First-principles data

Crystal & Symmetry & Case & Functional & Mean strain normal to the load axis [%] \\
\hline
Ti$_2$Nb$_2$Co$_5$Ni & P4/mmm & -1.5% uniaxial strain along [110] & PBE & 0.505 \\
HfWCN & P3m1 & +1.5% uniaxial strain along [0001] & PBEsol & -0.236 \\
h-BN & - & -1.5% uniaxial strain along [1-100] & rev-vdW-DF2 & 0.131 \\
tetragonal BaTiO$_3$ & - & -0.5% uniaxial strain along [001] & PBE & 0.107 \\
MgZnO$_2$ & P3m1 & -1.5% uniaxial strain along [11-20] & PBE & 0.518 \\
WO$_3$ & P4/nmm & +0.75% uniaxial strain along [001] & PBEsol & -0.129 \\
Cd$_5$S$_4$Te & R3m & -1.5% uniaxial strain along [0001] & PBEsol & 0.470 \\
Ba3In2O6 & I4/mmm & -2.4% uniaxial strain along [001] & PBEsol & 0.616 \\